Calculated properties

Task: estimate the r2SCAN+rVV10 result for melt-quenched amorphous ZnGeInAlOx (Zn:Ge:In:Al = 42:25:17:16) (remark: a learned potential made the glass; this method failed its lab check; its conductivities tend to be low).
Answer: Allen-Feldman thermal conductivity (600 K) 0.821 W/(m K)

Task: estimate the r2SCAN+rVV10 result for melt-quenched amorphous TaHfOx (Ta:Hf = 60:40) (remark: a learned potential made the glass; this method failed its lab check; its conductivities tend to be low).
Answer: Allen-Feldman thermal conductivity (600 K) 0.883 W/(m K)

Q: What does r2SCAN+rVV10 give for melt-quenched amorphous Ge–Sb–Se (32 at.% Ge, 27 at.% Sb and 41 at.% Se) (remark: a learned potential made the glass; this method failed its lab check; its conductivities tend to be low)?
A: The Allen-Feldman thermal conductivity (100 K) is 0.155 W/(m K), the Allen-Feldman thermal conductivity (150 K) is 0.163 W/(m K), the Allen-Feldman thermal conductivity (200 K) is 0.167 W/(m K), the Allen-Feldman thermal conductivity (250 K) is 0.169 W/(m K), the Allen-Feldman thermal conductivity (400 K) is 0.171 W/(m K) and the Allen-Feldman thermal conductivity (500 K) is 0.171 W/(m K).

Task: estimate the r2SCAN+rVV10 result for melt-quenched amorphous As–Se–S (26 at.% As, 69 at.% Se and 5 at.% S) (remark: a learned potential made the glass; this method failed its lab check; its conductivities tend to be low).
Answer: Allen-Feldman thermal conductivity (600 K) 0.144 W/(m K)

Task: estimate the r2SCAN+rVV10 result for melt-quenched amorphous Ge–Se (48 at.% Ge and 52 at.% Se) (remark: a learned potential made the glass; this method failed its lab check; its conductivities tend to be low).
Answer: Allen-Feldman thermal conductivity (600 K) 0.206 W/(m K)

Q: What does r2SCAN+rVV10 give for melt-quenched amorphous Si₀.₅₃₈C₀.₂₅₃N₀.₂₀₉:H (9 at.% H, ρ = 2.643 g/cm³) (remark: a learned potential made the glass; this method failed its lab check; its conductivities tend to be low)?
A: The Allen-Feldman thermal conductivity (100 K) is 0.459 W/(m K), the Allen-Feldman thermal conductivity (150 K) is 0.710 W/(m K), the Allen-Feldman thermal conductivity (200 K) is 0.887 W/(m K), the Allen-Feldman thermal conductivity (250 K) is 1.01 W/(m K), the Allen-Feldman thermal conductivity (400 K) is 1.21 W/(m K) and the Allen-Feldman thermal conductivity (500 K) is 1.28 W/(m K).

Task: estimate the r2SCAN+rVV10 result for melt-quenched amorphous C₃H₂ (ρ = 1.812 g/cm³) (remark: a learned potential made the glass; this method failed its lab check; its conductivities tend to be low).
Answer: Allen-Feldman thermal conductivity (100 K) 0.362 W/(m K), Allen-Feldman thermal conductivity (150 K) 0.563 W/(m K), Allen-Feldman thermal conductivity (200 K) 0.736 W/(m K), Allen-Feldman thermal conductivity (250 K) 0.881 W/(m K), Allen-Feldman thermal conductivity (400 K) 1.19 W/(m K) and Allen-Feldman thermal conductivity (500 K) 1.31 W/(m K)

Q: What does r2SCAN+rVV10 give for melt-quenched amorphous Si-Mg-O-N (cation ratio Si:Mg = 93:7, N/(N+O) = 0.82) (remark: a learned potential made the glass; this method failed its lab check; its conductivities tend to be low)?
A: The Allen-Feldman thermal conductivity (600 K) is 1.66 W/(m K).

Task: estimate the r2SCAN+rVV10 result for melt-quenched amorphous TiHfAlOx (Ti:Hf:Al = 50:33:17) (remark: a learned potential made the glass; this method failed its lab check; its conductivities tend to be low).
Answer: Allen-Feldman thermal conductivity (600 K) 1.24 W/(m K)

Q: What does r2SCAN+rVV10 give for melt-quenched amorphous HfAlZrOx (Hf:Al:Zr = 52:32:16) (remark: a learned potential made the glass; this method failed its lab check; its conductivities tend to be low)?
A: The Allen-Feldman thermal conductivity (100 K) is 0.386 W/(m K), the Allen-Feldman thermal conductivity (150 K) is 0.555 W/(m K), the Allen-Feldman thermal conductivity (200 K) is 0.689 W/(m K), the Allen-Feldman thermal conductivity (250 K) is 0.789 W/(m K), the Allen-Feldman thermal conductivity (400 K) is 0.958 W/(m K) and the Allen-Feldman thermal conductivity (500 K) is 1.01 W/(m K).

Q: What does r2SCAN+rVV10 give for melt-quenched amorphous TiZrPbOx (Ti:Zr:Pb = 57:23:20) (remark: a learned potential made the glass; this method failed its lab check; its conductivities tend to be low)?
A: The Allen-Feldman thermal conductivity (100 K) is 0.401 W/(m K), the Allen-Feldman thermal conductivity (150 K) is 0.581 W/(m K), the Allen-Feldman thermal conductivity (200 K) is 0.713 W/(m K), the Allen-Feldman thermal conductivity (250 K) is 0.807 W/(m K), the Allen-Feldman thermal conductivity (400 K) is 0.958 W/(m K) and the Allen-Feldman thermal conductivity (500 K) is 1.00 W/(m K).

Q: What does r2SCAN+rVV10 give for amorphous Hf64Ti36 oxide (remark: a learned potential made the glass; this method failed its lab check; its conductivities tend to be low)?
A: The Allen-Feldman thermal conductivity (600 K) is 1.05 W/(m K).

Task: estimate the r2SCAN+rVV10 result for amorphous In66Zn34 oxide (remark: a learned potential made the glass; this method failed its lab check; its conductivities tend to be low).
Answer: Allen-Feldman thermal conductivity (600 K) 0.853 W/(m K)

Q: What does r2SCAN+rVV10 give for melt-quenched amorphous SiBCN (atomic ratio Si:B:C:N = 8:9:78:5, ρ = 3.133 g/cm³) (remark: a learned potential made the glass; the glass is under strong stress; this method failed its lab check; its conductivities tend to be low)?
A: The Allen-Feldman thermal conductivity (600 K) is 2.75 W/(m K).

Q: What does r2SCAN+rVV10 give for melt-quenched amorphous silicon calcium oxide (Ca/(Si+Ca) = 0.19) (remark: a learned potential made the glass; the cells have voids; this method failed its lab check; its conductivities tend to be low)?
A: The Allen-Feldman thermal conductivity (100 K) is 0.445 W/(m K), the Allen-Feldman thermal conductivity (150 K) is 0.610 W/(m K), the Allen-Feldman thermal conductivity (200 K) is 0.723 W/(m K), the Allen-Feldman thermal conductivity (250 K) is 0.804 W/(m K), the Allen-Feldman thermal conductivity (400 K) is 0.948 W/(m K) and the Allen-Feldman thermal conductivity (500 K) is 1.00 W/(m K).

Q: What does r2SCAN+rVV10 give for amorphous La27Te73 oxide (remark: a learned potential made the glass; this method failed its lab check; its conductivities tend to be low)?
A: The Allen-Feldman thermal conductivity (600 K) is 0.538 W/(m K).